r2SCAN run on RhPdNi2Si2 (space group P4mm), in the RhPdNi2Ge2 lattice finished: mean distance to the nearest neighbour = 2.379 Å, mean distance from the Si site to its 9 nearest neighbours = 2.481 Å
r2SCAN run on InGa3Al2N6 (space group R3), (11-20) biaxial strain, ε_∥ = -3%, ε_⊥ = 0 finished: mean distance to the nearest neighbour = 1.890 Å, shortest distance from In to its first shell of neighbours = 2.086 Å, longest distance from In to its first shell of neighbours = 2.100 Å
r2SCAN run on Ba6Pt5O15 (space group R32), in the Ba6Ni5O15 lattice finished: mean distance to the nearest neighbour = 2.106 Å, mean distance from the Pt site to its 6 nearest neighbours = 2.066 Å
PBEsol run on HCoOCl (space group P63mc), spins up-down-up-down finished: mean distance to the nearest neighbour = 1.618 Å
r2SCAN run on FeGaO4 (space group P21/c), on the lattice of RuGaO4 finished: mean distance to the nearest neighbour = 1.885 Å, mean distance from the Fe site to its 6 nearest neighbours = 1.901 Å
r²SCAN+D3(BJ) run on HfSnS4 (space group P-3m1), in the HfTiS4 lattice finished: mean distance to the nearest neighbour = 2.521 Å, mean distance from the Sn site to its 6 nearest neighbours = 2.529 Å
r²SCAN+rVV10 run on CrAs2Se6 (space group R3), in the CrP2Se6 lattice finished: mean distance to the nearest neighbour = 2.352 Å, mean distance from the As site to its 4 nearest neighbours = 2.353 Å
PBEsol run on CoNi4Ru2Al4 (space group P3m1), [11-20], [1-100] shear strain component = +2.25% finished: mean distance to the nearest neighbour = 2.403 Å, shortest distance from Ni to its first shell of neighbours = 2.418 Å, longest distance from Ni to its first shell of neighbours = 2.917 Å
HSE06 run on Ba3CaS4 (space group P4/mmm), on the lattice of Ba3CaSe4 finished: mean distance to the nearest neighbour = 3.093 Å, mean distance from the S site to its 6 nearest neighbours = 3.246 Å
r2SCAN run on Y2TaNbSn2 (space group P-4m2), [110], [001] shear strain component = +4.5% finished: mean distance to the nearest neighbour = 2.958 Å, shortest distance from Ta to its first shell of neighbours = 2.915 Å, longest distance from Ta to its first shell of neighbours = 3.010 Å
HSE06 run on chalcopyrite magnesium silicon arsenide, [100], [001] shear strain component = +2.25% finished: mean distance to the nearest neighbour = 2.416 Å, shortest distance from Si to its first shell of neighbours = 2.348 Å, longest distance from Si to its first shell of neighbours = 2.364 Å
r²SCAN+D3(BJ) run on HfZr2S3Se3 (space group Cm), (001) biaxial strain, ε_∥ = +1.6%, ε_⊥ = 0 finished: mean distance to the nearest neighbour = 2.601 Å, shortest distance from Zr to its first shell of neighbours = 2.572 Å, longest distance from Zr to its first shell of neighbours = 2.707 Å
r²SCAN+D3(BJ) run on Ge2Sn3S2Se8 (space group P3m1), on the lattice of Zr2Sn3S2Se8 finished: mean distance to the nearest neighbour = 2.645 Å, mean distance from the Ge site to its 6 nearest neighbours = 2.597 Å
PBEsol run on TiFeO3 (space group R-3m), in the TiRuO3 lattice (remark: doubtful) finished: mean distance to the nearest neighbour = 2.015 Å, mean distance from the Fe site to its 6 nearest neighbours = 1.925 Å
r2SCAN run on Ca4Ag3Ge (space group R-3m), ε = +1.6% along [11-20], all other strain components zero finished: mean distance to the nearest neighbour = 3.127 Å, shortest distance from Ge to its first shell of neighbours = 3.127 Å, longest distance from Ge to its first shell of neighbours = 3.176 Å
r2SCAN run on W3TaB4 (space group Amm2), +3% biaxial strain in the (100) plane, other dimensions held finished: mean distance to the nearest neighbour = 2.119 Å, shortest distance from W to its first shell of neighbours = 2.362 Å, longest distance from W to its first shell of neighbours = 2.614 Å